First-principles data

At the r2SCAN+rVV10 level, Cu5InSe4 (copper indium selenide) in P3m1 shows a ΔEf of -0.25 eV/atom.
At the HSE06 level, NiTi2NbN5 in C2/m shows a ΔEf of -1.08 eV/atom.
At the r2SCAN+rVV10 level, CdSe in P3221 shows a ΔEf of -0.67 eV/atom. Experiment gives CdSe (P63mc) a formation enthalpy of -0.7048 eV/atom.
At the r2SCAN level, L10 NiPt in P4/mmm shows a ΔEf of -0.13 eV/atom. When Pt0.5Ni0.5 (alloy, Fm-3m) is measured, the formation enthalpy is -9.264 kJ/mol, or -0.09601 eV/atom (298 K, solid solution, from solid Pt and Ni).